DFT results

Pd3SnO8 (P21/c, no. 14), temperature: 900, bands: hse06, carriers: electrons, doping: 19
functional: perturbation theory (r²SCAN)
AMSET input high-frequency relative permittivity: 13.9

K5MnZrTaO5F6 (P4/nmm, no. 129)
functional: r²SCAN+U+rVV10
ρ: 4.14 g/cm3
formation energy ΔE_cp relative to the most competing phases: 12 meV per atom

Ba3Sc2S6 (R-3c)
functional: DFT-HSE06
calculated minimum direct energy gap: 2.87 eV

α-quartz GeO2 (P3221)
functional: DFT-HSE06
net magnetization: 0.00 Bohr magnetons per atom

Ti3V2O11 (C2/c, no. 15)
functional: r²SCAN+U
net magnetization: 0.00 Bohr magnetons per atom

CaPo (Fm-3m, no. 225)
functional: r²SCAN+rVV10
incompressibility: 37 GPa

GdAlO3 perovskite, temperature: 300
functional: DFT-r2SCAN
remark: without scattering by spins
phonon thermal conductivity κ_ph in the direction where it is highest, from the Boltzmann equation with r2SCAN at room temperature: 11.19 W m⁻¹ K⁻¹
lattice contribution to the thermal conductivity at room temperature (directional average, single isotope per element, r2SCAN + BTE): 10.27 W m⁻¹ K⁻¹
κ_L along a at room temperature (BTE, r2SCAN): 11.19 W m⁻¹ K⁻¹
lattice contribution to the thermal conductivity along b at room temperature (Boltzmann transport, r2SCAN meta-GGA): 8.97 W m⁻¹ K⁻¹
c-axis κ_lat at room temperature from first-principles Boltzmann transport (r²SCAN): 10.35 W m⁻¹ K⁻¹

Ti2NbB6 (P6/mmm, no. 191)
functional: DFT-r2SCAN
r2SCAN resistivity of a square wire of width 8 nm at room temperature: 17.5 μΩ-cm